## MnNiGa<sub>4</sub> [P4/mmm], at the lattice parameters of MnNiSi<sub>4</sub>
DFT-PBEsol results
net magnetic moment: 0.3 μB per atom